## tetragonal Cu<sub>2</sub>ZnSnO<sub>4</sub> (P4mm, tetragonal), at 2 GPa
revPBE+D3(BJ) results
density of states N(E) averaged over approximately E<sub>F</sub> ± 0.2 eV: 0.266 states/eV per atom

## trigonal Ta<sub>2</sub>MoC<sub>3</sub> (P-3m1, trigonal)
PET-OMat-S (machine-learned potential) results
elastic stiffness c44: 214.1 GPa
VRH Poisson's ratio: 0.272
longitudinal wave velocity of the polycrystalline aggregate: 6.583 km/s
aggregate shear-wave velocity V<sub>S</sub>: 3.684 km/s
Debye temperature from elastic wave velocities: 549.5 K

## ordered FeS<sub>0.5</sub>Te<sub>0.5</sub>, two-dimensional crystal, +4.8% uniaxial strain in its plane, at right angles to a shortest lattice vector
MS2 results
density of states N(E) averaged over approximately E<sub>F</sub> ± 0.2 eV: 0.652 states/eV per atom

## monoclinic ordered KTa<sub>0.5</sub>Nb<sub>0.5</sub>O<sub>3</sub> (Pm, monoclinic), -4.5% biaxial strain in the (001) plane, other dimensions held
PBEsol results
remark: doubtful
m<sub>e</sub>*: 0.38 mₑ